Calculated properties

TASK run on cubic ScNi (Pm-3m) (remark: not checked against measurements) finished: product ρλ of resistivity and mean free path (constant mean free path) = 7.18 ×10⁻¹⁶ Ω m²
PBEsol run on B33 HfNi (Cmcm), r2SCAN-relaxed structure, a < c < b finished: product ρλ of resistivity and mean free path (constant mean free path, along a) = 12.1 ×10⁻¹⁶ Ω m², product ρλ of resistivity and mean free path (constant mean free path, along b) = 13.8 ×10⁻¹⁶ Ω m², product ρλ of resistivity and mean free path (constant mean free path, along c) = 17.1 ×10⁻¹⁶ Ω m², product ρλ of resistivity and mean free path (constant mean free path, from the conductivity's mean over directions) = 14.0 ×10⁻¹⁶ Ω m²
r2SCAN run on Cu2SnTe3 (Imm2), r2SCAN structure, axes a < c < b (remark: without dispersion, so weakly bound layers or chains may lie too far apart; its Fermi surface is small, so slight doping could change this greatly; it has a gap, or nearly one, in some functional, so may be no metal) finished: product ρλ of resistivity and mean free path (constant mean free path, along a) = 174 ×10⁻¹⁶ Ω m², product ρλ of resistivity and mean free path (constant mean free path, along b) = 408 ×10⁻¹⁶ Ω m², product ρλ of resistivity and mean free path (constant mean free path, along c) = 246 ×10⁻¹⁶ Ω m², product ρλ of resistivity and mean free path (constant mean free path, from the conductivity's mean over directions) = 244 ×10⁻¹⁶ Ω m²
HSE06 run on tetragonal CaPd2P2 (I4/mmm) (remark: not checked against measurements) finished: product ρλ of resistivity and mean free path (constant mean free path, along a) = 16.3 ×10⁻¹⁶ Ω m², product ρλ of resistivity and mean free path (constant mean free path, along c) = 9.85 ×10⁻¹⁶ Ω m², product ρλ of resistivity and mean free path (constant mean free path, averaged over directions) = 13.4 ×10⁻¹⁶ Ω m²
PBEsol run on maldonite (Au2Bi), r2SCAN lattice parameters and atomic positions finished: product ρλ of resistivity and mean free path (constant mean free path) = 24.6 ×10⁻¹⁶ Ω m²
LAK run on NiAs-type scandium monotelluride, r2SCAN lattice parameters and atomic positions (remark: without dispersion, so weakly bound layers or chains may lie too far apart) finished: product ρλ of resistivity and mean free path (constant mean free path, along a) = 27.4 ×10⁻¹⁶ Ω m², product ρλ of resistivity and mean free path (constant mean free path, along c) = 12.7 ×10⁻¹⁶ Ω m², product ρλ of resistivity and mean free path (constant mean free path, from the conductivity's mean over directions) = 19.7 ×10⁻¹⁶ Ω m²
LAK run on orthorhombic Sc3As2 (Pnma), r2SCAN-optimized geometry with lattice parameters b < a < c finished: product ρλ of resistivity and mean free path (constant mean free path, along a) = 78.5 ×10⁻¹⁶ Ω m², product ρλ of resistivity and mean free path (constant mean free path, along b) = 16.8 ×10⁻¹⁶ Ω m², product ρλ of resistivity and mean free path (constant mean free path, along c) = 56.6 ×10⁻¹⁶ Ω m², product ρλ of resistivity and mean free path (constant mean free path, from the conductivity's mean over directions) = 33.4 ×10⁻¹⁶ Ω m²
r2SCAN run on LuNiAl2 (Cmcm), r2SCAN structure, axes a < c < b finished: product ρλ of resistivity and mean free path (constant mean free path, along a) = 11.6 ×10⁻¹⁶ Ω m², product ρλ of resistivity and mean free path (constant mean free path, along b) = 18.5 ×10⁻¹⁶ Ω m², product ρλ of resistivity and mean free path (constant mean free path, along c) = 25.1 ×10⁻¹⁶ Ω m², product ρλ of resistivity and mean free path (constant mean free path, from the conductivity's mean over directions) = 16.7 ×10⁻¹⁶ Ω m²
r2SCAN run on AlB2-type magnesium diboride (P6/mmm), r2SCAN lattice parameters and atomic positions finished: product ρλ of resistivity and mean free path (constant mean free path, along a) = 8.61 ×10⁻¹⁶ Ω m², product ρλ of resistivity and mean free path (constant mean free path, along c) = 11.1 ×10⁻¹⁶ Ω m², product ρλ of resistivity and mean free path (constant mean free path, from the conductivity's mean over directions) = 9.29 ×10⁻¹⁶ Ω m²
LAK run on beta1-trinickel silicide, r2SCAN lattice parameters and atomic positions finished: product ρλ of resistivity and mean free path (constant mean free path) = 21.9 ×10⁻¹⁶ Ω m²
r2SCAN run on Sc3PbB (Pm-3m), r2SCAN structure finished: product ρλ of resistivity and mean free path (constant mean free path) = 69.6 ×10⁻¹⁶ Ω m²
LAK run on orthorhombic Pd2Ga (Pnma), r2SCAN-optimized geometry with lattice parameters b < a < c finished: product ρλ of resistivity and mean free path (constant mean free path, along a) = 19.7 ×10⁻¹⁶ Ω m², product ρλ of resistivity and mean free path (constant mean free path, along b) = 11.0 ×10⁻¹⁶ Ω m², product ρλ of resistivity and mean free path (constant mean free path, along c) = 10.5 ×10⁻¹⁶ Ω m², product ρλ of resistivity and mean free path (constant mean free path, from the conductivity's mean over directions) = 12.6 ×10⁻¹⁶ Ω m²
LAK run on hexagonal Y5Ge3C (P63/mcm), r2SCAN lattice parameters and atomic positions finished: product ρλ of resistivity and mean free path (constant mean free path, along a) = 73.1 ×10⁻¹⁶ Ω m², product ρλ of resistivity and mean free path (constant mean free path, along c) = 14.6 ×10⁻¹⁶ Ω m², product ρλ of resistivity and mean free path (constant mean free path, from the conductivity's mean over directions) = 31.3 ×10⁻¹⁶ Ω m²
LAK run on tetragonal Pt5SiSb (P4/mmm), r2SCAN lattice parameters and atomic positions finished: product ρλ of resistivity and mean free path (constant mean free path, along a) = 20.5 ×10⁻¹⁶ Ω m², product ρλ of resistivity and mean free path (constant mean free path, along c) = 11.4 ×10⁻¹⁶ Ω m², product ρλ of resistivity and mean free path (constant mean free path, from the conductivity's mean over directions) = 16.2 ×10⁻¹⁶ Ω m²
LAK run on Au2Be (I4/mmm), r2SCAN structure finished: product ρλ of resistivity and mean free path (constant mean free path, along a) = 8.70 ×10⁻¹⁶ Ω m², product ρλ of resistivity and mean free path (constant mean free path, along c) = 8.82 ×10⁻¹⁶ Ω m², product ρλ of resistivity and mean free path (constant mean free path, from the conductivity's mean over directions) = 8.74 ×10⁻¹⁶ Ω m²
LAK run on tetragonal HfCo2Si2 (I4/mmm), r2SCAN lattice parameters and atomic positions finished: product ρλ of resistivity and mean free path (constant mean free path, along a) = 17.5 ×10⁻¹⁶ Ω m², product ρλ of resistivity and mean free path (constant mean free path, along c) = 8.98 ×10⁻¹⁶ Ω m², product ρλ of resistivity and mean free path (constant mean free path, from the conductivity's mean over directions) = 13.3 ×10⁻¹⁶ Ω m²